First-principles data

BiPdI (P2₁3); r²SCAN; volume per atom 28 Å^3/atom
Th2PtAg2Hg (P-6m2); r²SCAN; volume per atom 23 Å^3/atom